Simulation summary

Compound & Symmetry & System & Theory & Remark & Result & measured \\
\hline
WTi & No. 146 & niobium on the titanium site (NbTi) (12-fold site), site fraction 1/16 & r²SCAN & - & substitution energy 0.35 eV & - \\
HfNbTi$_2$O$_8$ & Pmm2, No. 25 & fluorine atom occupying an oxygen lattice site (FO) (site 8 of 8), 1 in 16 & HISS & - & electronic DOS in a window of about ±0.4 eV centered on the Fermi energy 0.109 states/eV per atom & - \\
FeMn$_{3}$B$_{2}$C$_{2}$ & No. 6 & - & HSE06 & - & ΔH$_{f}$ 0.14 eV atom⁻¹ & - \\
BaSrCrO4 & P21/m & - & HSE06 & - & highest spin moment of any atom 1.596 Bohr magnetons & - \\
2H-NbSe$_{2}$ & No. 194 & neutral selenium-site vacancy (VSe), 24-atom simulation cell, Se-rich chemical potentials & r2SCAN+D3(BJ) & - & formation enthalpy 2.34 eV & - \\
Mg$_{3}$CaSr$_{2}$ & No. 123 & - & MACE-MPA-0 (machine-learned potential) & - & elastic stiffness constant C$_{44}$ 20.65 GPa; polycrystalline Poisson's ratio ν (Hill average) 0.228; speed of sound (longitudinal, polycrystalline) 4.137 km s⁻¹; polycrystalline transverse sound velocity 2.455 km s⁻¹; θ$_{D}$ from elastic constants 248.1 K & - \\
NiMnF$_{6}$ & No. 148 & - & r²SCAN & - & lattice constant a 4.904 Å; c-axis length 13.15 Å; mass density 4.140 g cm⁻³; mean nearest-neighbor separation 1.836 Å; closest atom–atom distance 1.816 Å & a = 4.91, c = 13.17 Å (LiSbF6 type) \\
Ag$_{2}$CuAu & No. 123 & - & r2SCAN+SOC & - & electronic DOS in a window of about ±0.4 eV centered on the Fermi energy 0.268 states/eV per atom & - \\
Ga$_{10}$AgLa$_{2}$ & No. 12 & - & r²SCAN & - & lattice constant a 6.387 Å; length of lattice vector b 6.375 Å; c-axis length 13.18 Å & - \\
Pd$_{2}$PtMg & No. 123 & copper on the palladium site (CuPd), site fraction 1/16 & PBEsol & - & electronic DOS in a window of about ±0.4 eV centered on the Fermi energy 0.802 states/eV per atom & - \\
Mg2Ir2Al & Immm & (010) surface, 5.6 Å film & r²SCAN & - & mean nearest-neighbor separation 2.471 Å; film thickness (nucleus to nucleus) 4.435 Å; closest atom–atom distance 2.343 Å & - \\
Zn$_{3}$PrP$_{3}$ & No. 194 & gallium on the zinc site (GaZn) (3-fold site), site fraction 1/18 & GAM & doubtful: it includes the strain energy of another functional's geometry & substitution energy -0.78 eV & - \\